- Sr2(CN2)F2 (#164): HSE06 hybrid DFT computed E_gap 5.0 eV
- K12Hg2BiTe5 (R-3m): r2SCAN+rVV10 cell volume per atom 43 A^3/atom
- SrCa2Ru2O7 (#36), (100) facet: r2SCAN meta-GGA (remark: on (100), O next to Ca, H to O) E_ads(dissociated H2O, adjacent fragments, r2SCAN) -1.30 eV
- KHg4InGa4Se6S6 (#1): r2SCAN meta-GGA shallow-donor binding energy in the hydrogenic effective-mass approximation 13.62 meV, hydrogenic donor radius 35.9 Å, total (electronic + ionic) dielectric constant ε0 for screening of a point charge 14.7
- Li2Cd2S3 (#166): r2SCAN+rVV10 bulk elastic modulus 67 GPa
- CsAg2CdAlS4 (P2/c): HSE06 hybrid DFT computed Eg^dir 3.32 eV
- CuAlTe2 (#14), carriers: holes: HSE06 hybrid DFT HSE06 hole effective mass along the lightest direction 0.47 mₑ, largest eigenvalue of the HSE06 hole effective mass tensor 1.02 mₑ, assured HSE06 hole DOS effective mass 0.59 mₑ, HSE06 hole complexity factor 0.8, assured valence-band Fermi surface complexity factor Nv*K* from HSE06 0.8, minimum vertical separation between the two highest valence bands near the VBM (HSE06) 0.07 eV
- CaRh (#221): r2SCAN meta-GGA cell volume per atom 19 A^3/atom